First-principles data

## Bi2Sb2Se3Te3 [Cm], two-dimensional structure, 1-layer
MACE-MPA-0+D3(BJ) (machine-learned potential) results
cleavage energy: 0.43 J/m²

## NaLi2Rh3O6 [C2/m]
SevenNet-l3i5 (machine-learned potential) results
transverse speed of sound in a polycrystal: 2.659 km/s
elastic Debye temperature: 408.1 K

## alpha-quartz germanium dioxide
rigid-ion Morse (force field) results
highest zone-centre vibration of the computed cell: 1041 cm⁻¹

## CoAuAl3 [P3m1]
DFT-LDA results
lattice constant a: 4.092 Å
lattice constant c: 5.076 Å

## TiAg [P4/nmm], (100) surface, 8.5 Å film
DFT-LDA results
density of states within about 0.2 eV of the Fermi level: 0.831 states/eV per atom

## Ta2PdS6 [C2/m], neutral S-site vacancy (V_S) (site 2 of 3), 27-atom host supercell
PBE+D3(BJ) results
density of states within about 0.4 eV of the Fermi level: 0.260 states/eV per atom

## Mn2SiGe [P21]
DFT (PBE) results
lattice constant a: 4.610 Å
lattice constant b: 4.608 Å
lattice constant c: 4.614 Å
density: 7.138 g/cm³
mean distance to the nearest neighbour: 2.327 Å
β of the conventional cell: 90.77 °

## W2VMoSi8 [P-1]
DFT (PBEsol) results
density: 7.779 g/cm³
mean distance to the nearest neighbour: 2.561 Å
lattice constant a: 4.505 Å
lattice constant b: 6.362 Å
lattice constant c: 6.364 Å
mean distance from Mo to its 10 nearest neighbours: 2.599 Å